First-principles data

[r²SCAN+rVV10] Si0.5Ge0.5(100)-(2×1), with one Cl on each dimer atom, etch step (*Ge)(*Si)GeCl2 + H(g) → (*Si)GeHCl2 + *Ge• (H• breaking the Ge-Ge back bond; once the site has reacted with 1 Cl2), at a site with one Ge that starts bonded to Cl at 2.18, Cl at 2.27, Si at 2.44 and Ge at 2.52 Å, whose 2.52 Å bond breaks, 1.22 nm² cell (remark: includes the strain of a crowded layer; one random arrangement of the alloy; other bonds change too): change Δp in the outward component of the cell's electric dipole moment from the starting surface to the final state with products adsorbed = 0.10 e Å
[ωB97M-V/SMD//B3LYP-D4] intermediate species in W–O bond rupture via NH₃ attack on WO₂(OH)-OWO₂OH (a molecular model of WO₃) in aqueous medium, 3 further explicit waters, etchant at 1 mol/L, a path on which the metal first binds the new group; at this point: with the bond whole and a new group other than water on the metal: Wiberg bond index of the W–O bond to the leaving group = 0.76
[HSE06 on r²SCAN+rVV10 geometries] BaZrO₃-based perovskite alloy with 1 Ta on the Zr sublattice and 1 N on the O sublattice per 8 formula units, lowest-energy config. found, stress σ = 0, s.g. P4 (remark: not checked against measurements; its symmetry isn't settled): computed band-gap energy = 3.82 eV
[DD-r²SCAN] gallium nitride (GaN), interstitial hydrogen paired with a scandium-for-gallium substitution (Hᵢ–Sc_Ga), ground-state structure at each charge state q (remark: not checked against measurements): (+/-) charge transition level above the VBM = 2.97 eV, linear pressure coefficient of ε(+1/-1) − E_VBM = 2 meV/GPa, pressure derivative of the (+1/-1) level depth below the conduction-band minimum = 36 meV/GPa
[collision-limit rate theory on r²SCAN-D4//ωB97X-D3(BJ)] gas-phase protolysis Sc(acac)3 + CH3OH → Sc(CH3O)(acac)2 + Hacac, Hacac: acetylacetone (enol), acac: acetylacetonate (remark: the same calculation in ωB97M-V missed its lab check on rates; no saddle was found, and the real rate may be far lower): upper bound on log10 k_HPL at 100 °C (k in cm³/molecule/s) = -17.4, upper bound on log10 k_HPL at 200 °C (k in cm³/molecule/s) = -15.4, upper bound on log10 k_HPL at 300 °C (k in cm³/molecule/s) = -14.1, upper bound on log10 k_HPL at 400 °C (k in cm³/molecule/s) = -13.2
[HSE06] In vacancy near the interface of Al₂O₃ on In-terminated InP(001), 1.2 Å deep in InP, measured from interface 1 (upper cation-terminated (001) face of InP against Al₂O₃), 2 O + 2 P neighbours (remark: one site in one model; one charge is only metastable; this method missed its lab check): thermodynamic charge-state transition energy (-1/-3) measured from the valence band top of amorphous Al₂O₃ = 3.40 eV, EC − Et (-1/-3, a-Al₂O₃) = 2.04 eV, E(-2/-3) − EV, with EV of InP = 1.62 eV, trap level (-2/-3) below EC of InP = -0.30 eV, thermodynamic charge-state transition energy (-2/-3) measured from the valence band top of amorphous Al₂O₃ = 3.35 eV, EC − Et (-2/-3, a-Al₂O₃) = 2.09 eV
[r²SCAN] hexagonal osmium (Os) (space group P6₃/mmc, hexagonal), N bound to a monovacancy, N coordinated by 3 Os: d_min(N-Os) = 1.98 Å, off-center displacement of N from the vacancy at the nearest ideal Os site = 1.02 Å
[ωB97M-V//ωB97X-D3(BJ) (ωB97X-V for some structures)] the gas-phase ligand exchange WOF4 + SiH2Cl2 → WH(O)F3 + SiHCl2F: Eckart tunnelling correction κ for the highest-energy TS at 100 °C = 1, Eckart tunnelling correction κ for the highest-energy TS at 200 °C = 1, Eckart tunnelling correction κ for the highest-energy TS at 300 °C = 1, Eckart tunnelling correction κ for the highest-energy TS at 400 °C = 1
[harmonic transition-state theory on rev-vdW-DF2] surface reaction CH₂C(O)CCHC(ads) + O(ads) → CHC(O)CCHC(ads) + OH(ads) on Ir(100) (remark: this method missed its lab check on barriers; a lower path, on which other bonds change too, may exist): 200 °C forward rate constant per site at unit coverages, log10(k/s⁻¹) = 2.9, 300 °C forward rate constant per site at unit coverages, log10(k/s⁻¹) = 4.8, 400 °C forward rate constant per site at unit coverages, log10(k/s⁻¹) = 6.1, base-10 logarithm of the per-site reverse rate constant in s⁻¹ at 300 °C and unit coverages = 0.7
[r²SCAN] amorphous InZnO_x (In/Zn = 5/1), O atom (bonded to 4 In; 3.26 Å from the defect) at an O vacancy (charge 0; the missing O was bonded to 3 In; nearest metals In at 1.6 Å, In at 1.9 Å, In at 2.1 Å, In at 3.6 Å and In at 3.6 Å) (remark: such values missed their lab check; a learned potential made the glass): electric quadrupole coupling constant C_Q of the O-17 nucleus = 1.68 MHz, asymmetry parameter η of the electric field gradient tensor = 0.51
[rev-vdW-DF2] solid Ti(C10H24N2P)2(NMe2)2 (C10H24N2P has SMILES CN(C)P(=[N-])(C(C)(C)C)C(C)(C)C), crystal of discrete molecules packed in P21/c, 4 f.u. in the primitive cell: average Ti-N bond distance = 1.907 Å, closest intermolecular H···H contact = 2.16 Å, nearest C–H distance between neighboring molecules = 2.84 Å, closest intermolecular C···C contact = 3.52 Å
[HSE06 ΔSCF on r²SCAN+rVV10 geometries] OH-terminated amorphous Ta₂O₅ (4.7 OH nm⁻²), Al atom (in C3H8AlO2; bonded to 2 O, and to 2 O of the surface) of the adsorbed product of the step O-AlMe(OiPr)* + H2O → O-Al(OH)(OiPr)* + CH4 (earlier: AlMe2(OiPr) monomer binds at O-H and loses Me as CH4), surface concentration Γ = 0.79 nm⁻² (remark: its lab check passed, but had no case like this; one small patch, and a learned potential made the glass; the surface is metastable, as it has a lower form; its calibration, in a metal, may not carry over; the product may have lower forms): Al 2p3/2 binding energy (referenced to the vacuum level of the adsorbate-free surface, calibrated to one measured line) = 78.56 eV
[LAK on r²SCAN geometries] substitutionally Cl-doped w-CdS (P6₃mc), Cl_S at 1.39% site fraction of the S sublattice, 2.8×10²⁰ cm⁻³, ordered neutral dopants, r2SCAN+rVV10 lattice parameters of the pristine host, spin-orbit coupling neglected (remark: the same calculation in HSE06 missed its lab check): Fermi level relative to the valence band maximum = 2.602 eV, shift of the absorption edge to higher energy = 0.689 eV, electron conductivity effective mass = 0.320 m_0, Drude plasma frequency = 1.09 eV
[r²SCAN] zinc selenide (ZnSe), vacant zinc site paired with an aluminum-for-zinc substitution (VZn–AlZn), charge -1, Cs symmetry, local vibrational mode: the 2nd highest of 3, mainly a stretch of Se-Al: fraction of the mode's kinetic energy localized on the defect's Al atom = 0.81, squared amplitude of the normalised mass-weighted eigenvector on a Se atom 2.43 Å from the defect Al, larger of 2 such values = 0.10, kinetic energy fraction of the mode localized on the smaller contributor of the 2 Se neighbors at 2.43 Å from the defect Al = 0.03, displacement angle θ relative to ⟨111⟩ (defect Al) = 15 °
[r²SCAN+rVV10] Ti(NMe2)4 adsorbed on bare β-Si3N4(0001), coverage 0.67 per nm², reacted: split into TiC6H18N3 (on N and Si) and C2H6N (on Si), 1 Ti-N bond opened (remark: not checked against measurements; the surface is metastable, as it has a lower form; other products may be lower): reactive adsorption energy E_ads vs. gas-phase adsorbate (more negative = stronger binding) = -7.00 eV
[r²SCAN-D4//ωB97X-D3(BJ)] gas-phase dissociative ionization e⁻ + W(CO)5(thf) → W(CO)4(thf)⁺ + CO + 2 e⁻, thf: tetrahydrofuran (remark: not checked against measurements): reaction threshold energy from thermochemistry at 0 K = 9.02 eV
[LAK on r²SCAN geometries] amorphous InGaO_x (In/Ga = 1/1), In atom (bonded to 5 O; 2.95 Å from the defect) at interstitial H (charge +1; as a hydroxyl; nearest metals Ga at 2.4 Å, In at 2.6 Å, In at 2.6 Å, In at 2.7 Å and In at 2.9 Å) (remark: such values missed their lab check, which had only other elements; a learned potential made the glass): quadrupole coupling constant C_Q of ¹¹⁵In = 283 MHz
[r²SCAN] t-Hf₀.₅Zr₀.₅O₂:Ho (P42/nmc) with 18.8% Ho on the cation sublattice and 4.69% charge-compensating V_O on the O sublattice, relaxed lattice parameters and positions (zero stress), one Hf₁₃Zr₁₃Ho₆O₆₁ SQS, no configurational averaging (remark: not checked against measurements; the tetragonal cell is distorted, and is tetragonal only on average; nearer to cubic than to tetragonal): shortest edge length of the pseudo-cubic unit cell = 5.139 Å, median of the three pseudocubic lattice parameters = 5.149 Å, longest pseudocubic lattice parameter = 5.150 Å
[HISS] V_C near the SiO₂/4H-SiC(112̄0) interface, at a depth of 0.7 Å in the 4H-SiC from interface 1, site bound to 4 Si (remark: one site in one model; includes a wider rearrangement of the stack; not converged with the cell's size; the same calculation in HSE06 missed its lab check): thermodynamic transition level ε(+2/+1) relative to the 4H-SiC valence band maximum = 1.43 eV
[harmonic transition-state theory on rev-vdW-DF2] Al(CH₃)BrCl(ads) → Al(CH₃)Cl(ads) + Br(ads) on Al-terminated D023-ZrAl₃(110) (remark: this method missed its lab check on barriers): log10(k1/s⁻¹), forward step, T = 200 °C = 12.0, log10(k1/s⁻¹), forward step, T = 300 °C = 12.1, log10(k1/s⁻¹), forward step, T = 400 °C = 12.1, base-10 logarithm of the per-site reverse rate constant in s⁻¹ at 300 °C and unit coverages = 11.3, reactive sticking coefficient at 300 °C (log10) = 0.0
[HSE06-D3(BJ)//r²SCAN+rVV10] OH-terminated β-Ga₂O₃(010) with 5.8 terminal OH/nm² plus 5.8 bridging OH/nm², reaction O-H* + O-ZnEt* → (O)2Zn* + C2H6 (later ligand exchange; following O-H* + ZnEt2 → O-ZnEt* + C2H6; the grafted Zn is bonded to one O and two OH of the surface), A = 1.37 nm² per surface cell (remark: not checked against measurements): net reaction energy to the desorbed, separated products = -0.01 eV, reaction energy ΔE before by-product desorption, products adsorbed = -0.36 eV, E_des of the gaseous product = 0.35 eV
[rev-vdW-DF2] clean W(110), band of the symmetric W-O stretch of O bonded to C and two W (one mode per cell) at the reacting site after the step Ru(dmbd)(CO)3 → Ru(dmbd)(CO)2* + CO* (dmbd = 2,3-dimethylbutadiene), in-plane cell area of 1.1 nm² (remark: not checked against measurements; the product may have lower forms): surface-normal component of the infrared intensity per cell = 1.5 km/mol
[harmonic transition-state theory on rev-vdW-DF2] hydrogenation of the surface acac ligand to Hacac* by NH₃*, leaving NH₂*, on Rh(100), Hacac: acetylacetone (enol), acac: acetylacetonate (remark: this method missed its lab check on barriers): 200 °C forward rate constant per site at unit coverages, log10(k/s⁻¹) = 4.0, 300 °C forward rate constant per site at unit coverages, log10(k/s⁻¹) = 5.2, 400 °C forward rate constant per site at unit coverages, log10(k/s⁻¹) = 6.1, base-10 logarithm of the per-site reverse rate constant in s⁻¹ at 300 °C and unit coverages = 5.3
[rev-vdW-DF2] HfH(cyclo[CCHCHCHCH])(NH)Cl adsorbed on Hf/N-terminated HfN(100): net QTAIM charge on the adsorbate = -1.60 e, adsorbate-induced work function change, one adsorbate per 1.03 nm² = 0.74 eV, harmonic ν_max of the adsorbate = 3418 cm^-1